Calculated properties

With r²SCAN+rVV10, we obtain for AgGaTeS (Cc) a vibrational free energy (50 K) of 27 meV/atom, a vibrational free energy (100 K) of 21 meV/atom, a vibrational free energy (200 K) of -4 meV/atom, a vibrational free energy (298 K) of -40 meV/atom, a vibrational free energy (600 K) of -193 meV/atom and a vibrational free energy (1000 K) of -455 meV/atom.

Calculations on monoclinic C<sub>8</sub>H<sub>6</sub>Br<sub>2</sub>Cl<sub>2</sub>CuN<sub>4</sub> (P2<sub>1</sub>/c) with r²SCAN+rVV10 yield a vibrational free energy (50 K) of 165 meV/atom, a vibrational free energy (100 K) of 163 meV/atom, a vibrational free energy (200 K) of 153 meV/atom, a vibrational free energy (298 K) of 139 meV/atom, a vibrational free energy (600 K) of 72 meV/atom and a vibrational free energy (1000 K) of -59 meV/atom.

With r2SCAN, we obtain for CaTaF7 (P21/m) a vibrational free energy (50 K) of 55 meV/atom, a vibrational free energy (100 K) of 53 meV/atom, a vibrational free energy (200 K) of 41 meV/atom, a vibrational free energy (298 K) of 21 meV/atom, a vibrational free energy (600 K) of -79 meV/atom and a vibrational free energy (1000 K) of -269 meV/atom.

Calculations on tetragonal Ni<sub>4</sub>Ta<sub>5</sub>P<sub>4</sub> (I4/m) with r2SCAN yield a vibrational free energy (50 K) of 42 meV/atom, a vibrational free energy (100 K) of 40 meV/atom, a vibrational free energy (200 K) of 26 meV/atom, a vibrational free energy (298 K) of 3 meV/atom, a vibrational free energy (600 K) of -110 meV/atom and a vibrational free energy (1000 K) of -318 meV/atom.

Calculations on orthorhombic AgLaBaTe<sub>2</sub>Se (Cmcm) with r²SCAN+rVV10 yield a vibrational free energy (50 K) of 17 meV/atom, a vibrational free energy (100 K) of 9 meV/atom, a vibrational free energy (200 K) of -22 meV/atom, a vibrational free energy (298 K) of -64 meV/atom, a vibrational free energy (600 K) of -238 meV/atom and a vibrational free energy (1000 K) of -529 meV/atom.

Calculations on NiPtO4 (Cmmm) with r²SCAN+U yield a vibrational free energy (50 K) of 73 meV/atom, a vibrational free energy (100 K) of 72 meV/atom, a vibrational free energy (200 K) of 65 meV/atom, a vibrational free energy (298 K) of 51 meV/atom, a vibrational free energy (600 K) of -27 meV/atom and a vibrational free energy (1000 K) of -185 meV/atom.

With r2SCAN, we obtain for La4O4Se3 (Amm2) a vibrational free energy (50 K) of 39 meV/atom, a vibrational free energy (100 K) of 35 meV/atom, a vibrational free energy (200 K) of 18 meV/atom, a vibrational free energy (298 K) of -9 meV/atom, a vibrational free energy (600 K) of -133 meV/atom and a vibrational free energy (1000 K) of -357 meV/atom.

With r2SCAN, we obtain for hexagonal magnesium cyanamide (P6<sub>3</sub>/mmc) a vibrational free energy (50 K) of 111 meV/atom, a vibrational free energy (100 K) of 110 meV/atom, a vibrational free energy (200 K) of 105 meV/atom, a vibrational free energy (298 K) of 93 meV/atom, a vibrational free energy (600 K) of 28 meV/atom and a vibrational free energy (1000 K) of -109 meV/atom.

With r2SCAN, we obtain for Tb3ReO7 (Amm2) a vibrational free energy (50 K) of 60 meV/atom, a vibrational free energy (100 K) of 58 meV/atom, a vibrational free energy (200 K) of 47 meV/atom, a vibrational free energy (298 K) of 28 meV/atom, a vibrational free energy (600 K) of -68 meV/atom and a vibrational free energy (1000 K) of -252 meV/atom.

Calculations on La6FeGe2S14 (P3) with r2SCAN yield a vibrational free energy (50 K) of 35 meV/atom, a vibrational free energy (100 K) of 31 meV/atom, a vibrational free energy (200 K) of 14 meV/atom, a vibrational free energy (298 K) of -14 meV/atom, a vibrational free energy (600 K) of -142 meV/atom and a vibrational free energy (1000 K) of -371 meV/atom.

With r2SCAN, we obtain for triclinic KPrS<sub>2</sub>O<sub>8</sub> (P-1) a vibrational free energy (50 K) of 88 meV/atom, a vibrational free energy (100 K) of 86 meV/atom, a vibrational free energy (200 K) of 76 meV/atom, a vibrational free energy (298 K) of 59 meV/atom, a vibrational free energy (600 K) of -24 meV/atom and a vibrational free energy (1000 K) of -186 meV/atom.

With r2SCAN, we obtain for CaY2S4 (Pnma) a vibrational free energy (50 K) of 36 meV/atom, a vibrational free energy (100 K) of 33 meV/atom, a vibrational free energy (200 K) of 18 meV/atom, a vibrational free energy (298 K) of -8 meV/atom, a vibrational free energy (600 K) of -130 meV/atom and a vibrational free energy (1000 K) of -351 meV/atom.

Calculations on Ba3SrIrO6 (R-3c) with r2SCAN yield a vibrational free energy (50 K) of 46 meV/atom, a vibrational free energy (100 K) of 43 meV/atom, a vibrational free energy (200 K) of 29 meV/atom, a vibrational free energy (298 K) of 5 meV/atom, a vibrational free energy (600 K) of -108 meV/atom and a vibrational free energy (1000 K) of -315 meV/atom.

Calculations on monoclinic SrLiC<sub>3</sub>O<sub>3</sub>N<sub>3</sub> (C2/c) with r2SCAN yield a vibrational free energy (50 K) of 121 meV/atom, a vibrational free energy (100 K) of 120 meV/atom, a vibrational free energy (200 K) of 113 meV/atom, a vibrational free energy (298 K) of 101 meV/atom, a vibrational free energy (600 K) of 38 meV/atom and a vibrational free energy (1000 K) of -93 meV/atom.

Calculations on orthorhombic SnIrY (Pnma) with r2SCAN yield a vibrational free energy (50 K) of 22 meV/atom, a vibrational free energy (100 K) of 17 meV/atom, a vibrational free energy (200 K) of -8 meV/atom, a vibrational free energy (298 K) of -44 meV/atom, a vibrational free energy (600 K) of -199 meV/atom and a vibrational free energy (1000 K) of -464 meV/atom.

With r2SCAN, we obtain for Sr2Pd2Al (Fdd2) a vibrational free energy (50 K) of 22 meV/atom, a vibrational free energy (100 K) of 16 meV/atom, a vibrational free energy (200 K) of -11 meV/atom, a vibrational free energy (298 K) of -48 meV/atom, a vibrational free energy (600 K) of -208 meV/atom and a vibrational free energy (1000 K) of -479 meV/atom.